First-principles data

Calculations on cubic Mg2Sn(110) with a tetragonal V5Si3(110) overlayer with r2SCAN+rVV10 yield a minimum atom–atom distance between film and substrate of 2.73 Å and a dipole-induced potential shift at the interface of 0.01 eV.

Calculations on C2/m TiO(20-1) on Pbcn CaB2O4(101) with r2SCAN+rVV10 yield a minimum atom–atom distance between film and substrate of 2.06 Å and a dipole-induced potential shift at the interface of 0.43 eV.

With r2SCAN+rVV10, we obtain for mullite-type Bi2Al4O9(001) with an anti-ThCr2Si2-type Gd2BiO2(001) overlayer a minimum atom–atom distance between film and substrate of 2.26 Å and a dipole-induced potential shift at the interface of 1.08 eV.

Calculations on cubic CaO(100) with a hexagonal TaSi2(0001) overlayer with r2SCAN+rVV10 yield a minimum atom–atom distance between film and substrate of 2.06 Å and a dipole-induced potential shift at the interface of 2.93 eV.

With r2SCAN+rVV10, we obtain for monoclinic Nb2O5(111) with a cubic Nb3Al2C(100) overlayer a minimum atom–atom distance between film and substrate of 1.82 Å and a dipole-induced potential shift at the interface of -0.34 eV.

Calculations on InSe(0001) (P6_3/mmc) with a tetragonal BaNb4O6(001) overlayer with r2SCAN+rVV10 yield a minimum atom–atom distance between film and substrate of 3.23 Å and a dipole-induced potential shift at the interface of -2.95 eV.

With r2SCAN+rVV10, we obtain for cubic SnTe(100) with a hcp Os(10-10) overlayer a minimum atom–atom distance between film and substrate of 2.61 Å and a dipole-induced potential shift at the interface of 0.91 eV.

With r2SCAN+rVV10, we obtain for half-Heusler HoNiSb(100) with a δ-NbN(100) overlayer a minimum atom–atom distance between film and substrate of 1.84 Å and a dipole-induced potential shift at the interface of -0.44 eV.